| Formula | Symmetry | Case | Theory | Lowest temperature of dynamical stability from SCPH with an r2SCAN-corrected MLIP [K] | Anharmonicity measure σ^A at 300 K without zero-point motion (SCPH, r2SCAN-corrected potential) |
|---|---|---|---|---|---|
| TaOBr<sub>3</sub> | P2<sub>1</sub>/m | temperature: 300 | self-consistent phonons (a learned potential corrected by r2SCAN+rVV10, on DFT's structure as the potential relaxed it when warm) | 0.0 | 0.27 |